ωB97M-V//ωB97X-D3(BJ) predicts that the gas-phase dissociation Hf(NH2)2(NMe2) → Hf(NH2)2 + NMe2 (remark: not checked against measurements; the spin-orbit correction may lower a closed shell slightly too much) has a bond dissociation energy D_0 of 3.70 eV.
ωB97M-V//ωB97X-D3(BJ) predicts that gaseous Ru(NH2)⁺ (cation of: amidoruthenium) has a spin multiplicity of the ground state of 5.
LC-ωPBE-D3(BJ)/SMD//B3LYP-D4 with no outer waters predicts that the aqueous conversion of [HfF(OH)2(H2O)4]⁺ (pentagonal bipyramidal, singlet) to [HfF(OH)2(H2O)5]⁺ (dodecahedral, singlet) (stoichiometry completed with H₂O(l)) (remark: not checked against measurements) has a change in standard Gibbs free energy at 25 °C of 28.0 kJ/mol.
r²SCAN gives an O atom (bonded to 2 In and 1 Ga; 2.78 Å from the defect) at an O vacancy holding one H (charge -1; as H on metal; the missing O was bonded to 2 In and 1 Ga; nearest metals Ga at 1.7 Å, In at 2.3 Å, In at 2.4 Å, Ga at 3.1 Å and In at 3.2 Å) in amorphous In-Ga-O with In:Ga = 1:1 (remark: such values missed their lab check; a learned potential made the glass; metals trap two of the electrons, and in HSE06 such forms are almost never as stable as charge +1) a ¹⁷O QCC (C_Q) of -5.51 MHz and an EFG asymmetry parameter η of 0.86.
r2SCAN + a Boltzmann size-effect model gives Nb3Be2 [#127] (single-crystalline, (111) top surface, in-plane current with I ⟂ [10-1], specularity parameter p = 0 at all surfaces) (remark: not checked against measurements; its bulk resistivity comes from a calculation that missed its lab check) a square-wire resistivity at 295 K and 5 nm linewidth of 67.8 micro-ohm cm, a square-wire resistivity at 295 K and 10 nm linewidth of 56.1 micro-ohm cm and a square-wire resistivity at 295 K and 20 nm linewidth of 50.5 micro-ohm cm.
r2SCAN+rVV10 predicts that the CH4/m-ZrO2(-111) adsorption system, fluorinated surface with 18.0 fluorine atoms/nm² (not dissociated, surface concentration 0.75E14 cm-2) (remark: the surface is metastable, as it has a lower form) has a sum of the net atomic Bader charges over the adsorbate of 0.02 e and an adsorbate-induced shift of the vacuum level of -0.12 eV.
RPBE on r2SCAN geometries predicts that interstitial molybdenum diffusion in TiAlN2 [#141] (chemically ordered alloy) (remark: not checked against measurements; a lower path may be missing) has a migration barrier in all three dimensions of 1.72 eV and a highest saddle-point energy along the Mo diffusion path relative to bulk Mo of 10.78 eV.
DD-RSH-CAM predicts that Ru on B's site in zinc-blende BP [F-43m] has a zero-phonon line (ZPL) for hole capture at q = 0 of 1.20 eV, a d_FC (hole capture, initial charge state 0) of 0.32 eV, a mean energy of the phonons coupled to hole capture by a centre of charge 0 of 45 meV, a HR factor S, lower limit (h⁺ capture, charge state 0) of 7.1, a classical barrier for nonradiative hole capture in charge state 0 of 0.61 eV and a PL band maximum ħω_max for radiative capture of a VBM hole in charge state 0 of 0.88 eV.
r2SCAN-D4//ωB97X-D3(BJ) predicts that gaseous Mo(PhEt)(CO)⁻ (doublet, anion of: carbonyl(ethylbenzene)molybdenum) has a ΔE_el(doublet → quartet) of 0.27 eV.
CCSD(T)//ωB97X-D3(BJ) predicts that the gas-phase ion-pair formation e⁻ + AsCl2(OEt) → AsCl(OEt)⁺ + Cl⁻ + e⁻ (remark: not checked against measurements) has a 0 K thermochemical limit for the reaction of 7.44 eV.
a collision-limit estimate on ωB97M-V//PBE0-D3(BJ) predicts that the gas-phase reaction Cu(tfac) → Cu + tfac (tfac: trifluoroacetylacetonato) (remark: not checked against measurements) has a maximum possible log10 k∞ at 200 °C, k∞ in s⁻¹ of -20.9, a maximum possible log10 k∞ at 300 °C, k∞ in s⁻¹ of -14.3 and a maximum possible log10 k∞ at 400 °C, k∞ in s⁻¹ of -9.6.
LC-ωPBE-D3(BJ)/SMD//B3LYP-D4 with no outer waters gives the aqueous conversion of [NbOF(OH)3(H2O)]⁻ (distorted octahedral, singlet) to [NbO2F(OH)]⁻ (tetrahedral, singlet) (balanced by liquid water) (remark: not checked against measurements) a change in standard Gibbs free energy at 25 °C of 15.0 kJ/mol.
GGA-PBEsol predicts that wurtzite Al0.75Sc0.25N alloyed with Y at 4.17% of the cation sites (0 GPa, Al34Sc12Y2N48 quasirandom supercell, single configuration) (remark: the same calculation in r2SCAN+rVV10 missed its lab check) has an ε_∞,⊥ of 5.35 and an electronic contribution-only relative permittivity ε_∞,33, 3 ∥ c of 5.59.
HSE06 (relaxed in HSE06) predicts that oxygen interstitial (O_i) in amorphous In-Zn oxide with In:Zn = 1:1 (remark: a learned potential made the glass; not checked against measurements, and a related check on crystals missed; the sites that gave a value needn't be typical) has a standard deviation of the ε(0/-1) transition level across defect sites of 0.19 eV and a standard deviation over sites of the (0/-1) transition level above the valence band maximum of 0.23 eV.
r2SCAN+rVV10 predicts that a rearranged form of bare C54-TiSi2(001), after adsorbing 3.8 Cl per nm² (1.57 nm² cell) (remark: a rebuilt layer, which a real surface needn't reach) has a vacuum level relative to the Fermi level of 5.50 eV and a work function change upon surface modification of 1.00 eV.
r2SCAN+rVV10 gives the ligand transfer F* + GeCl4 → Cl* + GeFCl3, which hands Cl to a top Zr atom (originally bonded to 6 F) on (100)-oriented β-ZrF4 surface (1.54 nm² supercell) (remark: not checked against measurements) an adsorption energy of the reactant in the initial state, negative when bound of -0.59 eV, a reaction energy from the separated reactants to the separated products of 0.33 eV, a reaction energy from the separated reactants to the adsorbed products, before desorption of -0.34 eV and an E_des of the gaseous product of 0.67 eV.